{"compound": "amorphous InGaZnO4 with a low mass density of 4.75 g cm⁻³", "system": "O atom (bonded to 2 In and 1 Ga; to 2 In, 1 Ga and 1 Zn without the defect; 2.91 Å from the defect) at interstitial H (charge -1; as H on metal; nearest metals Ga at 1.6 Å, In at 2.9 Å, Zn at 2.9 Å, In at 3.1 Å and Zn at 3.1 Å)", "method": "r²SCAN", "remark": "not checked against measurements; a learned potential made the glass; the structure isn't a minimum in HSE06; usually not the lowest form at this charge; includes a lasting rearrangement of the glass; without the cell's charged background, about 0.2 eV higher per unit of positive charge; with the core hole its sign may differ", "initial-state contribution to the O 1s binding energy shift from the average over O atoms in the defect-free film [eV]": -0.36, "ΔEB(O 1s, initial state) with respect to the same site in the defect-free cell [eV]": -0.32}
{"compound": "amorphous SiO2 with 4.1 OH per nm²", "system": "N atom (in C7H20NSi, which has no bond to the surface; bonded to H, 2 C and Si; donating an H bond to O) of reacted SiMe3(NEt2) (turned into C7H20NSi (with H from the slab, with no bond to the surface)), coverage 0.69 per nm²", "method": "r²SCAN on r²SCAN+rVV10 geometries", "remark": "one small patch, and a learned potential made the glass; the surface is metastable, as it has a lower form; other products may be lower", "N Bader charge (ground state) [e]": -1.44, "QTAIM charge of N in the presence of the core hole, including the hole's charge [e]": -1.30, "ΔN_Bader of the adsorbate (core-hole state minus ground state, overestimates charge transfer)": 0.10}